* MoMn2S2Se4 (P3m1): r²SCAN+rVV10 mass density 5.294 g/cm³, avg. NN distance r_NN 2.468 Å, unit-cell edge length a 3.316 Å, c lattice constant 19.29 Å, mean bond length between the Mn site and its 6 nearest neighbours 2.483 Å